Computed values

| compound | space group | system | method | minimum C-Mo distance [Å] |
|---|---|---|---|---|
| Mo | Im-3m | Mn_Mo + C_i defect complex, 108-site supercell, 1.85 Å apart, sharing 4 host neighbours, C beside 5 Mo | r2SCAN | 2.01 |